DFT results

Ba2HFI2 (P-4m2) was studied in GGA-PBEsol, where its computed lowest direct band-gap energy E_dir equals 3.418 eV.

Within SevenNet-l3i5 (machine-learned potential), ZnPb2SnTe4 (P2/m) (remark: without LO-TO splitting) is found to have a highest optical phonon frequency at Γ of 118 1/cm.

Within r²SCAN, Nb3CrC4 (Pm-3m) (remark: without LO-TO splitting) is found to have a highest optical phonon frequency at Γ of 610 1/cm.

Within r2SCANh, BaAl2SiSe6 (P1) ((010) in-plane biaxial strain of +2.4%) is found to have a computed electronic band gap of 3.60 eV.

CsAlBiH (P3m1) was studied in r2SCAN+D3(BJ)-ATM, where its volume equals 29.9 Å³ per atom.

Within HISS, In2AlN2As (P3m1) (on the lattice of In2AlN2P) is found to have a computed electronic band gap of 0.00 eV.

Within r2SCAN+rVV10, ZrWPtS6 (P3m1) is found to have a lowest zone-center optical phonon frequency (negative if imaginary) of 25.75 1/cm.

Within r²SCAN, PTaO4 (Amm2) (remark: doubtful) is found to have a hole effective mass (harmonic mean over directions) of 1.710 m_e.